{"compound": "rhombohedral Ga4CuNi2Y", "space_group": "R-3m, no. 166", "system": "(10-10) face, 5.8 Å thick film", "method": "r²SCAN", "average nearest-neighbor distance [angstrom]": 2.443, "geometric slab thickness excluding atomic radii [angstrom]": 5.263, "minimum interatomic distance [angstrom]": 2.234}
{"compound": "hexagonal Cd2Ho", "space_group": "P6/mmm, no. 191", "system": "(11-20) face, 4.9 Å thick film", "method": "GGA-PBEsol", "average nearest-neighbor distance [angstrom]": 3.044, "geometric slab thickness excluding atomic radii [angstrom]": 2.808, "minimum interatomic distance [angstrom]": 2.976}
{"compound": "AgAl3", "space_group": "P4/nmm", "system": "(100) surface, 5.7 Å film", "method": "r²SCAN", "average nearest-neighbor distance [angstrom]": 2.705, "geometric slab thickness excluding atomic radii [angstrom]": 4.723, "minimum interatomic distance [angstrom]": 2.669}
{"compound": "rhombohedral InHf2N", "space_group": "R3m, no. 160", "system": "(11-20) face, 4.8 Å thick film", "method": "r²SCAN", "average nearest-neighbor distance [angstrom]": 2.330, "geometric slab thickness excluding atomic radii [angstrom]": 3.267, "minimum interatomic distance [angstrom]": 2.053}
{"compound": "orthorhombic Ni4Fe3", "space_group": "Immm, no. 71", "system": "(010) face, 8.8 Å thick film", "method": "r²SCAN", "average nearest-neighbor distance [angstrom]": 2.452, "geometric slab thickness excluding atomic radii [angstrom]": 7.122, "minimum interatomic distance [angstrom]": 2.418}
{"compound": "trigonal Hf6CN2", "space_group": "P-31m, no. 162", "system": "(11-20) face, 8.3 Å thick film", "method": "r²SCAN", "average nearest-neighbor distance [angstrom]": 2.198, "geometric slab thickness excluding atomic radii [angstrom]": 7.076, "minimum interatomic distance [angstrom]": 2.102}
{"compound": "YbKS2", "system": "(11-20)-oriented film, about 8 Å thick, with rubidium in place of the outermost potassium", "method": "GGA-PBEsol", "average nearest-neighbor distance [angstrom]": 2.743, "vertical height h between the lowest and highest atoms [angstrom]": 6.667, "nearest-neighbour distance from a substitution site to the rest of the slab [angstrom]": 3.331}
{"compound": "trigonal GaIr3Sc2", "space_group": "P-3m1, no. 164", "system": "(10-10) face, 3.8 Å thick film", "method": "r²SCAN", "average nearest-neighbor distance [angstrom]": 2.529, "geometric slab thickness excluding atomic radii [angstrom]": 4.407, "minimum interatomic distance [angstrom]": 2.442}
{"compound": "monoclinic TmNaS2O8", "space_group": "P21/m, no. 11", "system": "(010) face, 3.4 Å thick film", "method": "GGA-PBEsol", "average nearest-neighbor distance [angstrom]": 1.627, "geometric slab thickness excluding atomic radii [angstrom]": 2.429, "minimum interatomic distance [angstrom]": 1.458}
{"compound": "orthorhombic Cu2BaP4", "space_group": "Fddd, no. 70", "system": "(010) face, 7.5 Å thick film", "method": "r²SCAN", "average nearest-neighbor distance [angstrom]": 2.359, "geometric slab thickness excluding atomic radii [angstrom]": 6.421, "minimum interatomic distance [angstrom]": 2.174}
{"compound": "Ag3Cu7", "space_group": "P4/mmm", "system": "(110) surface, 4.0 Å film", "method": "r²SCAN", "average nearest-neighbor distance [angstrom]": 2.512, "geometric slab thickness excluding atomic radii [angstrom]": 2.652, "minimum interatomic distance [angstrom]": 2.445}
{"compound": "Co2Ni3", "space_group": "I4/mmm", "system": "(110) surface, 6.9 Å film", "method": "GGA-PBEsol", "average nearest-neighbor distance [angstrom]": 2.376, "geometric slab thickness excluding atomic radii [angstrom]": 5.080, "minimum interatomic distance [angstrom]": 2.360}